HSE06+D3(BJ) predicts that Fe substituting for Te in hexagonal GaTe (P63/mmc) (1 in 16) (remark: doubtful: the moment doesn't fit the electron count, so bands are partly filled on this k-mesh) has a calculated HOMO-LUMO gap of 0.000 eV, a net μ_spin per cell of 3.5 Bohr magnetons and a largest local spin magnetic moment μ_spin of 3.259 Bohr magnetons. r2SCAN+D3(BJ)-ATM predicts that a Se atom occupying a Cl lattice site (Se_Cl) (next to 1 V) in VK2Cl3F (#71) (substitution level 1/15) (remark: not the ground state) has a calculated HOMO-LUMO gap of 0.236 eV. HISS+SOC predicts that an As atom occupying a Bi lattice site (As_Bi) in trirutile Bi2MgO6 (25% As substitution) has a calculated HOMO-LUMO gap of 2.384 eV. MS0 gives W substituting for Ti in Sn2TiO4 (P42/mbc) (1 in 4) a calculated HOMO-LUMO gap of 0.000 eV. PBEsol0 predicts that a neutral Te vacancy (V_Te) (site 3 of 5) in Sn3Pb4Se2Te5 (#8) (simulation box of 42 atoms) has a calculated HOMO-LUMO gap of 0.618 eV. rVV10 gives a neutral Cl vacancy (V_Cl) in MnCl2Br2 (#2) (simulation box of 30 atoms) a calculated HOMO-LUMO gap of 0.191 eV. SCAN+rVV10 gives a Pb atom occupying a Te lattice site (Pb_Te) (3-fold site) in beta-As2Te3 (substitution level 1/21) a calculated HOMO-LUMO gap of 0.000 eV. PBEsol predicts that a Ta atom occupying an In lattice site (Ta_In) in wurtzite InAs (#186) (6.25% Ta substitution) has a calculated HOMO-LUMO gap of 0.000 eV. WC gives an In atom occupying a Cd lattice site (In_Cd) in Zn3CdSe2Te2 (#156) (substitution level 1/4) a calculated HOMO-LUMO gap of 0.000 eV. PBEsol gives Au substituting for Hg (site 4 of 4) in Hg7STe6 (I-4m2) (1 in 14) a calculated HOMO-LUMO gap of 0.000 eV. HSE06 gives a neutral Ge vacancy (site 7 of 8) in Sn5Ge8C (Cm) (42-atom cell) a calculated HOMO-LUMO gap of 0.000 eV. mBEEF predicts that Ga2In5As7 (#8) has a calculated HOMO-LUMO gap of 0.000 eV.